Simulation summary

We ran r2SCAN on PdHg [P213] (remark: elastically unstable) and found that its stiffness coefficient c11 is 130 GPa, its stiffness coefficient c12 is 110 GPa and its stiffness coefficient c44 is -6.3 GPa.
We ran r2SCAN+U on Mn2Ge2O7 [C2/m] (remark: elastically unstable) and found that its stiffness coefficient c44 is 12.8 GPa, its stiffness coefficient c55 is 79.4 GPa, its stiffness coefficient c66 is -6.6 GPa, its stiffness coefficient c15 is -7.7 GPa, its stiffness coefficient c25 is 29.2 GPa and its stiffness coefficient c35 is -8.8 GPa.
We ran r2SCAN on triclinic Al₂MnSSe₃ [P1, #1] and found that its stiffness coefficient c44 is 32.9 GPa, its stiffness coefficient c55 is 33.2 GPa, its stiffness coefficient c66 is 27.6 GPa, its stiffness coefficient c14 is 1.2 GPa, its stiffness coefficient c15 is -3.2 GPa and its stiffness coefficient c16 is 3.3 GPa.
When KMo3O6(PO4)2 [P21/m] is calculated with r2SCAN+U, the stiffness coefficient c46 is -0.7 GPa.
We ran r2SCAN on tetragonal As₅Y₄Zr [I4/m, #87] and found that its stiffness coefficient c16 is 21.1 GPa.
When monoclinic Au₈Ca₃Ga₃ [C2/m, #12] is calculated with r2SCAN, the stiffness coefficient c46 is -3.3 GPa.
We ran r2SCAN on monoclinic uranyl molybdate [P2₁/c, #14] and found that its stiffness coefficient c11 is 101 GPa, its stiffness coefficient c12 is 2.9 GPa, its stiffness coefficient c13 is 12.0 GPa, its stiffness coefficient c22 is 16.5 GPa, its stiffness coefficient c23 is 4.9 GPa and its stiffness coefficient c33 is 53.1 GPa.
When rhombohedral Cu₂Ni₃ [R-3m, #166] is calculated with r2SCAN, the stiffness coefficient c11 is 331 GPa, the stiffness coefficient c12 is 124 GPa, the stiffness coefficient c13 is 122 GPa, the stiffness coefficient c33 is 347 GPa, the stiffness coefficient c44 is 66.6 GPa and the stiffness coefficient c14 is -35.2 GPa.
When orthorhombic B₆Ca₂Ni₃ [Cmmm, #65] is calculated with r2SCAN, the stiffness coefficient c44 is 123 GPa, the stiffness coefficient c55 is 154 GPa and the stiffness coefficient c66 is 130 GPa.
We ran r2SCAN+U on rhombohedral CrFe₃O₈Zn₂ [R-3m, #166] and found that its stiffness coefficient c11 is 304 GPa, its stiffness coefficient c12 is 140 GPa, its stiffness coefficient c13 is 124 GPa, its stiffness coefficient c33 is 308 GPa, its stiffness coefficient c44 is 66.0 GPa and its stiffness coefficient c14 is 17.3 GPa.
We ran r2SCAN on orthorhombic NbZr₅ [Cmmm, #65] and found that its stiffness coefficient c11 is 134 GPa, its stiffness coefficient c12 is 71.4 GPa, its stiffness coefficient c13 is 89.0 GPa, its stiffness coefficient c22 is 125 GPa, its stiffness coefficient c23 is 67.0 GPa and its stiffness coefficient c33 is 134 GPa.
When triclinic S₁₂Ti₇ [P-1, #2] is calculated with r2SCAN, the stiffness coefficient c44 is 35.3 GPa, the stiffness coefficient c55 is 32.1 GPa, the stiffness coefficient c66 is 60.9 GPa, the stiffness coefficient c14 is -1.2 GPa, the stiffness coefficient c15 is -0.5 GPa and the stiffness coefficient c16 is 0.5 GPa.
When trigonal CoO₉Ru₂Sr₃ [P-3m1, #164] is calculated with r2SCAN+U, the stiffness coefficient c11 is 268 GPa, the stiffness coefficient c12 is 107 GPa, the stiffness coefficient c13 is 105 GPa, the stiffness coefficient c33 is 269 GPa, the stiffness coefficient c44 is 77.3 GPa and the stiffness coefficient c14 is 2.4 GPa.
We ran r2SCAN on monoclinic BaIrSr₆ [C2/c, #15] and found that its stiffness coefficient c11 is 25.9 GPa, its stiffness coefficient c12 is 5.5 GPa, its stiffness coefficient c13 is 5.6 GPa, its stiffness coefficient c22 is 21.9 GPa, its stiffness coefficient c23 is 6.9 GPa and its stiffness coefficient c33 is 22.9 GPa.
We ran r2SCAN+rVV10 on monoclinic AgAuS₂ [C2/m, #12] and found that its stiffness coefficient c44 is 32.2 GPa, its stiffness coefficient c55 is 11.9 GPa, its stiffness coefficient c66 is 5.4 GPa, its stiffness coefficient c15 is -11.6 GPa, its stiffness coefficient c25 is 6.1 GPa and its stiffness coefficient c35 is 1.1 GPa.
We ran r2SCAN on Y2Pd9Te [P4/mmm] and found that its stiffness coefficient c11 is 195 GPa, its stiffness coefficient c12 is 113 GPa, its stiffness coefficient c13 is 115 GPa, its stiffness coefficient c33 is 185 GPa, its stiffness coefficient c44 is 61.0 GPa and its stiffness coefficient c66 is 63.7 GPa.
We ran r2SCAN on CeOs2 [Fd-3m] and found that its stiffness coefficient c11 is 249 GPa, its stiffness coefficient c12 is 206 GPa and its stiffness coefficient c44 is 26.3 GPa.
We ran r2SCAN+U on triclinic Co₂O₈P₂Sr [P-1, #2] and found that its stiffness coefficient c24 is 4.1 GPa, its stiffness coefficient c25 is -3.1 GPa, its stiffness coefficient c26 is -8.9 GPa, its stiffness coefficient c34 is -5.6 GPa, its stiffness coefficient c35 is 3.6 GPa and its stiffness coefficient c36 is -4.6 GPa.
When NbNiB [Cmcm] is calculated with r2SCAN, the stiffness coefficient c11 is 392 GPa, the stiffness coefficient c12 is 162 GPa, the stiffness coefficient c13 is 200 GPa, the stiffness coefficient c22 is 470 GPa, the stiffness coefficient c23 is 133 GPa and the stiffness coefficient c33 is 441 GPa.
When rhombohedral Fe₈Nb₃Ti [R3m, #160] is calculated with r2SCAN, the stiffness coefficient c11 is 296 GPa, the stiffness coefficient c12 is 97.5 GPa, the stiffness coefficient c13 is 96.7 GPa, the stiffness coefficient c33 is 307 GPa, the stiffness coefficient c44 is 86.0 GPa and the stiffness coefficient c14 is -11.0 GPa.
We ran r2SCAN on monoclinic BCu₂H₂LiO₁₀P₂ [C2/c, #15] and found that its stiffness coefficient c46 is 0.6 GPa.
When monoclinic AsBa₈N₄ [C2/m, #12] is calculated with r2SCAN+rVV10, the stiffness coefficient c11 is 43.5 GPa, the stiffness coefficient c12 is 26.9 GPa, the stiffness coefficient c13 is 13.3 GPa, the stiffness coefficient c22 is 48.4 GPa, the stiffness coefficient c23 is 10.6 GPa and the stiffness coefficient c33 is 47.0 GPa.
We ran r2SCAN on orthorhombic yttrium oxide fluoride [Pbca, #61] and found that its stiffness coefficient c11 is 288 GPa, its stiffness coefficient c12 is 72.1 GPa, its stiffness coefficient c13 is 70.7 GPa, its stiffness coefficient c22 is 282 GPa, its stiffness coefficient c23 is 71.8 GPa and its stiffness coefficient c33 is 296 GPa.
We ran r2SCAN+rVV10 on monoclinic C₁₃H₁₅ClN₂O [P2₁, #4] and found that its stiffness coefficient c44 is 3.5 GPa, its stiffness coefficient c55 is 7.3 GPa, its stiffness coefficient c66 is 5.0 GPa, its stiffness coefficient c15 is 6.5 GPa, its stiffness coefficient c25 is -2.5 GPa and its stiffness coefficient c35 is 0.7 GPa.